Computed values

Calculations on CH₃CH(CH₃)NH(ads) → CH₃CH(CH₃)N(ads) + H(ads) on Al-terminated θ-phase CuAl₂(001) with rev-vdW-DF2 yield a N-H bond length in the transition state (breaking bond) of 1.56 Å, a magnitude of the TS imaginary frequency with the slab atoms held fixed of 1209 cm-1, a net atomic Bader charges summed over the adsorbate in the transition state of -1.70 e and a ΔE_ZPE‡ for the forward reaction of -0.21 eV.
With rev-vdW-DF2, we obtain for the IrSi(011) surface step from NH₃* + O* to NH₂* + OH* (terminating layer Si, crystal axes b < a < c) (remark: the saddle is mainly another motion than the bond's breaking) a N-H bond length in the transition state (breaking bond) of 1.09 Å, a forming H-O bond distance at the TS of 1.61 Å, a magnitude of the TS imaginary frequency with the slab atoms held fixed of 88 cm-1 and a net atomic Bader charges summed over the adsorbate in the transition state of -1.35 e.